Calculated properties

compound, case, functional, remark, result
CHCC(ads) → CH(ads) + C2(ads) on Mo(321), -, r2SCAN+rVV10//rev-vdW-DF2, not checked against measurements, "reaction energy relative to isolated adsorbed species, without coadsorbate interactions -0.28 eV"
the reaction CH3CH* → CH3C* + H* on Si-terminated tetragonal WSi2(112), -, optB88-vdW//rev-vdW-DF2, not checked against measurements; the surface itself rearranges, "reaction energy relative to isolated adsorbed species, without coadsorbate interactions -0.36 eV"
formation of Mo(HCl)(NH)Cl4* from Mo(NH2)Cl5* on the Mo/N-terminated (001) surface of β-Mo2N, -, RPBE//rev-vdW-DF2, this method puts whole depositions too far uphill, "reaction energy relative to isolated adsorbed species, without coadsorbate interactions 0.72 eV"
RuI2* dissociation to RuI* + I* at the (0001) surface of ruthenium, -, rev-vdW-DF2, this method puts whole depositions too far uphill; a pose with a barely broken bond is lower, "reaction energy relative to isolated adsorbed species, without coadsorbate interactions -0.02 eV"
non-crystalline Si3N4, "reaction Si-N + HCl → Si-Cl + H-N of one molecule with one Si-N bond, attack on Si bonded to 4 N, cleaving one typical 1.68 Å bond to N that links 3 Si, at 126° and 137° to that bond", rev-vdW-DF2 on r2SCAN+rVV10 geometries, the same calculation in r2SCAN+rVV10 missed its lab check on reaction energies; a learned potential made the glass; other bonds change too; the molecule splits at another bond first; the attacked bond doesn't fully break, "energy of reaction from the separated gas molecule and glass, negative when energetically favored 3.39 eV"
surface reaction CHCHCHCHCH* → CHCHCCHCH* + H* on the Si-terminated PtSi(011) surface (axes b < a < c), -, optB88-vdW//rev-vdW-DF2, not checked against measurements, "reaction energy relative to isolated adsorbed species, without coadsorbate interactions 0.06 eV"
reaction HfBr* → Hf* + Br* on Si-terminated HfSi(210) (axes b < c < a), -, r2SCAN+rVV10//rev-vdW-DF2, this method puts whole depositions too far uphill, "reaction energy relative to isolated adsorbed species, without coadsorbate interactions 1.15 eV"
BH2F* dissociation to BHF* + H* at the (211) surface of rhodium, -, RPBE//rev-vdW-DF2, not checked against measurements, "reaction energy relative to isolated adsorbed species, without coadsorbate interactions 0.48 eV"